## WCl<sub>6</sub> adsorbed on Cl-terminated Si(100)-(2×1) with one Cl per dimer atom, coverage 0.85 per nm², intact
HSE06-D3//r2SCAN+rVV10 results
remark: not checked against measurements
adsorption energy (negative if bound): -0.46 eV

## PH3 adsorbed on fluorinated monoclinic ZrO2(-111), with 18.0 F per nm², coverage 0.75 per nm², intact
rev-vdW-DF2//r2SCAN+rVV10 results
remark: not checked against measurements; the surface is metastable, as it has a lower form; a bond of the surface opens
adsorption energy (negative if bound): -0.55 eV